Calculated properties

wurtzite Al0.67Sc0.33N with Y on 16.7% of the cation sites, (0001) film at +3% biaxial strain, one quasi-random Al24Sc16Y8N48 cell by r2SCAN+rVV10 => mean Born effective charge of aluminum at right angles to the c axis 2.70 e, mean Born dynamical charge of Al along [0001] or [001] (c axis) 2.86 e, mean Born effective charge of scandium at right angles to the c axis 3.01 e, mean Born dynamical charge of Sc along [0001] or [001] (c axis) 3.46 e, mean Born effective charge of yttrium at right angles to the c axis 3.19 e, mean Born dynamical charge of Y along [0001] or [001] (c axis) 3.60 e